Simulation summary

formula  space group  functional  result
AcSCl  P2$_{1}$/c  r2SCAN+rVV10  electron density-of-states effective mass 5.4 m_0; N$_{c}$ at 300 K 3.2e+20 per cm³; energy distance from the lowest conduction band to the next 0.00 eV; effective mass of a hole (m*$_{h}$) 1.3 m_0; hole DOS mass m$_{dh}$ 5.9 m_0; effective density of states at the valence band edge at 300 K 3.6e+20 per cm³
Rb$_{3}$Ba$_{2}$RuO$_{6}$  C2/m  DFT (r2SCAN)  electron density-of-states effective mass 12 m_0; N$_{c}$ at 300 K 1e+21 per cm³; energy separation to the next conduction band of the same spin 0.00 eV; effective mass of a hole (m*$_{h}$) 7.1 m_0; hole DOS mass m$_{dh}$ 10 m_0; effective density of states at the valence band edge at 300 K 8.1e+20 per cm³
NiFe(PO4)2  R3  r2SCAN+U  electron density-of-states effective mass 2.7 m_0; N$_{c}$ at 300 K 1.1e+20 per cm³; energy separation to the next conduction band of the same spin 0.28 eV; effective mass of a hole (m*$_{h}$) 17 m_0; hole DOS mass m$_{dh}$ 10 m_0; effective density of states at the valence band edge at 300 K 8.2e+20 per cm³
monoclinic ilvaite CaFe$_{3}$Si$_{2}$O$_{8}$(OH)  -  r2SCAN+U  electron density-of-states effective mass 11 m_0; N$_{c}$ at 300 K 9.8e+20 per cm³; energy separation to the next conduction band of the same spin 0.00 eV; effective mass of a hole (m*$_{h}$) 6.9 m_0; hole DOS mass m$_{dh}$ 12 m_0; effective density of states at the valence band edge at 300 K 1.1e+21 per cm³